Crystal  System  Functional  Remark  Result
F_Zr defect 4.6 Å beneath the Si-terminated (021) surface of ZrSi₂  axes c < a < b, F relaxes off the site  rev-vdW-DF2  this method missed its lab check on pure metals  substitution energy (F taken from gaseous HF minus ½ H2, Zr returned to solid Zr) 4.52 eV
Ge in place of one Al atom 2.9 Å below the Al-terminated NiAl(100) surface  -  BEEF-vdW on rescaled rev-vdW-DF2 geometries  the same calculation in rev-vdW-DF2 missed its lab check on pure metals; the clean slab may be magnetic  substitution energy (Ge taken from solid Ge, Al returned to solid Al) 1.21 eV
substitutional Br at a lattice site 4.5 Å below the stepped Rh(211) surface  -  rev-vdW-DF2  this method missed its lab check on pure metals  substitution energy (Br taken from gaseous HBr minus ½ H2, Rh returned to solid Rh) 3.17 eV
Sb in place of one Si atom 0.5 Å below the Si-terminated tetragonal WSi2(112) surface  -  RPBE on rescaled rev-vdW-DF2 geometries  the same calculation in rev-vdW-DF2 missed its lab check on pure metals  substitution energy (Sb taken from gaseous SbH3 minus 3/2 H2, Si returned to solid Si) -0.98 eV; segregation energy (from the like site 4.4 Å deep, negative if this site is favored) -2.07 eV
single silver atom substituted into the niobium lattice 2.2 Å beneath the (110) face  -  rev-vdW-DF2  this method missed its lab check on pure metals  substitution energy (Ag taken from solid Ag, Nb returned to solid Nb) 1.01 eV; segregation energy (from the like site 4.6 Å deep, negative if this site is favored) 0.54 eV
fluorine incorporated at one Al lattice site 5.4 Å beneath the Al₃Ti(110) surface (Al-terminated)  F relaxes off the site  r²SCAN+rVV10 on rescaled rev-vdW-DF2 geometries  the same calculation in rev-vdW-DF2 missed its lab check on pure metals  substitution energy (F taken from gaseous HF minus ½ H2, Al returned to solid Al) 2.24 eV
S_Mo defect 1.1 Å beneath the Si-terminated surface of tetragonal MoSi₂(112)  S relaxes off the site  r²SCAN+rVV10 on rescaled rev-vdW-DF2 geometries  the same calculation in rev-vdW-DF2 missed its lab check on pure metals; metastable, as the impurity lies lower away from the site  substitution energy (S taken from gaseous H2S minus H2, Mo returned to solid Mo) 2.36 eV; segregation energy (from the like site 5.0 Å deep, negative if this site is favored) -2.96 eV
Mo-for-Ta substitution in amorphous Ta₄N  mean over sites  DFT-r2SCAN  not checked against measurements; a learned potential made the glass  substitution energy (against bulk Mo and bulk Ta) 0.30 eV